Calculated properties

Ag2BiO3 (space group Pnn2), Au substituting for Ag (3-fold site), 1 in 8
functional: HSE06
substitution energy: 0.6 eV

HgSrO₂ (space group R-3m, #166), neutral Sr vacancy, 28-atom supercell
functional: PBEsol
mean outward shift of the defect site's first shell of neighbours: 0.349 Å
largest shift of a host atom: 0.352 Å

CuRh (space group P4/nmm, #129), neutral Cu vacancy, 32-atom supercell
functional: HSE12s
density of states within about 0.4 eV of the Fermi level: 0.561 states/eV per atom

Sr9YAg4Zn2 (space group P1), close pair
functional: optPBE-vdW
remark: doubtful: it includes the strain energy of another functional's geometry
interaction energy of the pair (negative for attraction): -0.285 eV